At the rev-vdW-DF2 level, Ir(Me-amd)(CO)2 adsorbed on Si-terminated IrSi(011) (axes b < a < c) (Me-amd: N,N'-dimethylacetamidinate) shows a smallest bond length between Ir of the adsorbate and Si of the surface of 2.52 Å, a shortest Ir(adsorbate)–Ir(surface) bond length of 2.84 Å, a smallest bond length between N of the adsorbate and Si of the surface of 1.82 Å, a smallest bond length between C of the adsorbate and Ir of the surface of 1.97 Å, a smallest bond length between C of the adsorbate and Si of the surface of 2.39 Å and a smallest bond length between O of the adsorbate and Si of the surface of 1.95 Å.